interstitial H in amorphous InGaZnO4, 168-atom sample no. 8
functional: HSE06 + transition-state theory with r2SCAN prefactors
remark: a learned potential made the glass; the activation energy is too high, to judge by measurements; corrected for the glass's own relaxation
Arrhenius activation energy of the defect diffusivity (q = +1, 100–400 °C): 1.28 eV
common logarithm of the pre-exponential diffusion constant D₀ in cm² s⁻¹, charge state +1, 100 to 400 °C: -2.0

vacant O site in amorphous In–Zn oxide (In:Zn = 1:1), 162-atom sample no. 7
functional: r2SCAN + transition-state theory
remark: a learned potential made the glass; not checked against measurements; corrected for the glass's own relaxation
Arrhenius activation energy of the defect diffusivity (q = +2, 100–400 °C): 1.27 eV
common logarithm of the pre-exponential diffusion constant D₀ in cm² s⁻¹, charge state +2, 100 to 400 °C: -1.6

O-vacancy defect in a-In-Ga-Zn-O of metal composition In:Ga:Zn = 4:2:3 (atomic), 168-atom sample no. 4
functional: DD-PBE0 + transition-state theory with r2SCAN prefactors
remark: a learned potential made the glass; not checked against measurements
Arrhenius activation energy of the defect diffusivity (q = +2, 100–400 °C): 1.22 eV
common logarithm of the pre-exponential diffusion constant D₀ in cm² s⁻¹, charge state +2, 100 to 400 °C: -2.2

an O vacancy in amorphous Ga-Zn oxide (Ga:Zn = 1:1), 162-atom sample no. 1
functional: HSE06 (relaxed in HSE06) + transition-state theory with r2SCAN prefactors
remark: a learned potential made the glass; not checked against measurements
Arrhenius activation energy of the defect diffusivity (q = +2, 100–400 °C): 1.96 eV
common logarithm of the pre-exponential diffusion constant D₀ in cm² s⁻¹, charge state +2, 100 to 400 °C: 0.0